Simulation summary

Formula	Symmetry	Functional	Result
C13H10ClN3O3	P-1	hybrid DFT (HSE06)	calculated least direct gap 3.84 eV; calculated band gap with spin-orbit coupling 3.74 eV
NbRh2	Cmmm	DFT (r2SCAN)	interband ε2 (3 eV) 33; interband ε2 (5 eV) 10